Computed values

PET-MAD-S 1.6 (machine-learned potential) run on Zr4V4SiGe3 (I4mm) finished: formation energy from the elements = -0.76 eV/atom